Computed values

- cubic La₄Pd₁₂Zn (space group Im3̄m): DFT (r2SCAN) energy of formation -0.84 eV per atom